Calculated properties

CaPS₃, C_P in a sheet, 1 in every 6 substituted by PBEsol (remark: doubtful: the cell's symmetry or starting geometry may have kept it from a lower structure) → electron affinity 6.52 eV
monoclinic LaScNiS₃ (space group P2₁/m) by HSE06 → theoretical band gap 0.00 eV
In2Al3Sb5 (space group I-4m2), (100) surface, 8.9 Å film by HISS → theoretical smallest direct gap 1.736 eV
rhombohedral Al₂B₄N₅As (space group R3), neutral Bᵢ, 48-atom cell, μ_i = μ_i(pure element) by r²SCAN+rVV10 → formation energy 2.49 eV
Ca3Zn2Ge4 (space group C2/m) by SG4 → density of states within about 0.2 eV of the Fermi level 0.215 states/eV per atom
ilmenite zinc metastannate, Mn_Sn, 1 in every 8 substituted by r2SCAN → lattice constant a 5.259 Å, lattice constant c 14.03 Å, mean distance from the doped site to its 6 nearest neighbours 1.925 Å, change in volume per atom -1.726 %
tetragonal Nb₃Si₂ (space group P4/mbm), Ag_Si, 1 in every 12 substituted by WC (remark: doubtful: it includes the strain energy of another functional's geometry) → substitution energy 2.30 eV
monoclinic SnGe₅ (space group Cm), As_Sn, 1 in every 6 substituted by r2SCAN → lattice constant a 7.108 Å, lattice constant b 12.34 Å, lattice constant c 6.720 Å, mean distance from the doped site to its 4 nearest neighbours 2.553 Å, change in volume per atom -0.350 %
SiS2, (010) film, about 12 Å thick by r2SCAN → electron affinity 3.96 eV
tetragonal LaRuIn₅ (space group P4/mmm), neutral Va_Ru, supercell size: 28 atoms by r2SCAN → density of states within about 0.4 eV of the Fermi level 0.396 states/eV per atom
rhombohedral copper indium sulfide (space group R3m), (112̄0)-oriented surface, 5.8 Å thick layer by r²SCAN+D4 → electron affinity 4.45 eV; vs lab value: CuInS2 (chalcopyrite, I-42d): electron affinity 4.04 eV
monoclinic Ta₃NbMoS₁₀ (space group Cm), Se_S (site 7 of 10), 1 in every 30 substituted by optB88-vdW (remark: doubtful: the average over energy may be far from the value at the Fermi level itself, and can even change the other way) → density of states within about 0.4 eV of the Fermi level 0.541 states/eV per atom
rhombohedral InBiTe₂ (space group R3m), (112̄0)-oriented surface, 11.0 Å thick layer by r²SCAN+SOC (remark: doubtful: it includes the strain energy of another functional's geometry) → surface energy 0.26 J/m2
Sn2Si5C4Ge3 (space group P1), neutral C vacancy (site 4 of 4), 28-atom cell, from the pure elements by MS0 (remark: doubtful: it includes the strain energy of another functional's geometry) → formation energy -0.16 eV
rhombohedral SnGe₁₂Si (space group R3m), neutral Sn_Ge (site 1 of 12), 42-atom cell, μ_i = μ_i(pure element) by SG4 (remark: doubtful: it includes the strain energy of another functional's geometry) → formation energy 0.43 eV
hcp rhodium (space group P6₃/mmc), neutral Va_Rh, 36-atom cell, μ_i = μ_i(pure element) by r2SCAN (remark: doubtful: it includes the strain energy of another functional's geometry) → formation energy 1.38 eV; vs lab value: Rh (Fm-3m): vacancy formation energy 1.71 eV
monoclinic Y₂Rh₂Zn (space group C2/c), (0 1 0)-oriented surface, 8.0 Å thick layer by r2SCAN → surface energy 1.49 J/m2
orthorhombic NbPt₂ (space group Immm), (1 0 0)-oriented surface, 7.0 Å thick layer by r²SCAN+SOC → density of states within about 0.2 eV of the Fermi level 0.794 states/eV per atom
In3Al2As4Sb (space group Imm2) by r2SCAN → formation energy -0.41 eV/atom
Si2CN4 (space group Pc) by B1WC → theoretical widest gap near the Fermi level 5.679 eV, theoretical gap between filled and empty levels 5.679 eV
trigonal titanium disilicide (space group P3₂12), Bi_Si, 1 in every 18 substituted by SOGGA → density of states within about 0.4 eV of the Fermi level 0.388 states/eV per atom
Ga2NP (space group P-4m2), As substituting for N, 1 in 8 by HSE12s → theoretical widest gap near the Fermi level 1.437 eV, theoretical gap between filled and empty levels 1.437 eV
tetragonal Hf₃Ru₂Ir (space group P4/mmm), neutral Va_Ru, supercell size: 24 atoms by r2SCAN → density of states within about 0.4 eV of the Fermi level 0.415 states/eV per atom
monoclinic TaVPd₁₀ (space group C2/m) by SevenNet-0 (machine-learned potential) → volume 15.4 Å³/atom